Simulation summary

Compound; Symmetry; Method; Result
skutterudite-type NiP3; -; r2SCAN meta-GGA; colour CIELAB (a*) -7
cubic magnesium aluminum fluoride MgAlF6; Fm-3m; r2SCAN meta-GGA; "colour CIELAB (L*) 14; colour CIELAB (a*) -10; colour CIELAB (b*) 20; colour CIELAB (C*) 22"
tetragonal iron aluminum silicide Fe2AlSi; P4/mmm; r2SCAN meta-GGA; colour CIELAB (a*) -3
cubic cobalt nitride Co8N; Fm-3m; r2SCAN meta-GGA; "colour CIELAB (b*) 8; colour CIELAB (C*) 9"
hexagonal CeMgPd intermetallic; P-62m; r2SCAN meta-GGA; "colour CIELAB (L*) 79; colour CIELAB (a*) 3; colour CIELAB (b*) 8; colour CIELAB (C*) 9"
orthorhombic palladium telluride Pd2Te; Pnma; r2SCAN meta-GGA; colour CIELAB (a*) 2
cubic ZrFe4Al intermetallic; F-43m; r2SCAN meta-GGA; "colour CIELAB (b*) 5; colour CIELAB (C*) 5"
trigonal iron aluminum silicide Fe3Al2Si; P-3m1; r2SCAN meta-GGA; "colour CIELAB (a*) 4; colour CIELAB (C*) 9"
tetragonal cobalt gallium germanide Co5Ga4Ge; P4/mmm; r2SCAN meta-GGA; colour CIELAB (b*) 3
Pd7Al3; C2/m; r2SCAN meta-GGA; colour CIELAB (a*) 0.00
tau-boride Zr2Co21B6; -; r2SCAN meta-GGA; colour CIELAB (a*) -2
orthorhombic ScRu3Al2 intermetallic; Cmmm; r2SCAN meta-GGA; colour CIELAB (b*) -1